DFT-HSE06 run on Ga4PtCu3 [No. 123], on the lattice of Ir3PtGa4 finished: computed band gap Eg = 0.00 eV
r²SCAN+rVV10 run on PbSrO2 [No. 26] (remark: doubtful: the cell and its end members may not have kept one structure) finished: energy relative to the composition-weighted average of PbO and SrO in their Pbcm forms = 21.10 meV atom⁻¹
WC run on VAu3Se4 [No. 215], +1.5% biaxial strain in the (110) plane, other dimensions held finished: strain energy Es = 2.659 meV atom⁻¹, average in-plane stress (tensile positive) = 1.120 GPa
DFT-PBEsol run on Pd2CaRaO6 [No. 156] finished: total (electronic + ionic) dielectric constant = 14.9